1. In11Sb3O24 [P1], (111) surface: DFT-r2SCAN (remark: may be polar) surface energy σ 0.93 J/m^2
2. Al1 Ge2 Sr3 [Pnma], (101)-oriented surface: DFT-r2SCAN surface energy σ 0.53 J/m^2
3. Ge4 La2 Mn3 Zn1 [P42/mcm], (101)-oriented surface: DFT-r2SCAN surface energy σ 1.13 J/m^2
4. As2 H2 O6 Zr1 [P-3m1], (01-11)-oriented surface: r2SCAN+D4 (remark: perhaps lowered by a distortion) surface energy σ 0.32 J/m^2
5. Pb8Zr5Ti3O24 [Pm], (101) surface: DFT-r2SCAN surface energy σ 1.04 J/m^2
6. FeSi-type RuSi [P213], (111)-oriented surface: DFT-r2SCAN (remark: may be polar) surface energy σ 2.47 J/m^2
7. Ho2 Nb3 Si4 [Pnma], (010)-oriented surface: DFT-r2SCAN surface energy σ 1.78 J/m^2
8. Ru2VGa [Fm-3m], (111) surface: DFT-r2SCAN surface energy σ 3.15 J/m^2
9. As5 Sc6 Te1 [C2/m], (10-1)-oriented surface: DFT-r2SCAN surface energy σ 0.65 J/m^2
10. Pd4S [P-421c], (102) surface: DFT-r2SCAN surface energy σ 1.21 J/m^2
11. half-Heusler YPdBi [F-43m], (100)-oriented surface: DFT-r2SCAN surface energy σ 1.03 J/m^2
12. Ag16Zn8FeSn7Te8S24 [Cm], (001) surface: r2SCAN+rVV10 surface energy σ 0.51 J/m^2
13. Ba1 Ga3 Pt2 [Cmcm], (100)-oriented surface: DFT-r2SCAN surface energy σ 0.86 J/m^2
14. Cu2MgSiTe3S [Cm], (001) surface: r2SCAN+rVV10 surface energy σ 0.46 J/m^2
15. Co1 Cu1 Zr4 [I422], (101)-oriented surface: DFT-r2SCAN surface energy σ 1.77 J/m^2
16. As1 S1 Y1 [Pnma], (100)-oriented surface: DFT-r2SCAN surface energy σ 0.56 J/m^2
17. N6 Ta3 Y1 [P21/m], (001)-oriented surface: DFT-r2SCAN (remark: may be polar) surface energy σ 1.40 J/m^2
18. Cu6 Fe1 Se8 Ti1 [P-42m], (100)-oriented surface: DFT-r2SCAN surface energy σ 0.49 J/m^2
19. Hf1 La3 O1 [Pm-3m], (100)-oriented surface: r2SCAN+rVV10 surface energy σ 1.12 J/m^2
20. Bi5 In5 Sn2 [C2/m], (113)-oriented surface: r2SCAN+rVV10 (remark: perhaps lowered by a distortion) surface energy σ 0.38 J/m^2
21. Ba3 Sn2 [P4/mbm], (301)-oriented surface: DFT-r2SCAN surface energy σ 0.48 J/m^2
22. Ge1 Ti2 Zr1 [P42/n], (001)-oriented surface: DFT-r2SCAN surface energy σ 1.89 J/m^2
23. Au3 Rh1 Zr2 [P4/mmm], (110)-oriented surface: DFT-r2SCAN surface energy σ 1.13 J/m^2
24. Bi1 Na1 S2 [R-3m], (10-14)-oriented surface: DFT-r2SCAN surface energy σ 0.28 J/m^2